Task: estimate the transition-state theory on r2SCAN+rVV10 (no better than guessing on published processes) result for the initial uptake of trimethylgallium after the inhibitor aniline (100 Pa; a layer with a one-molecule gap in each cell wherever it stays) on clean molybdenum (110) versus OH-terminated amorphous SiO2 (4.1 OH/nm²) (precursor pressure of 10 Pa) (remark: this method missed its lab check on sticking probabilities; first steps on ideal surfaces, not a film's selectivity; one patch of a glass that a learned potential made; the slab has a lower form; this approach missed its lab check on selectivity; uptake on Mo(110) may be too high).
Answer: log10[uptake rate on Mo(110) / uptake rate on SiO2] at 150 °C 0.4, log10[uptake rate on Mo(110) / uptake rate on SiO2] at 250 °C 1.1 and log10[uptake rate on Mo(110) / uptake rate on SiO2] at 350 °C 1.7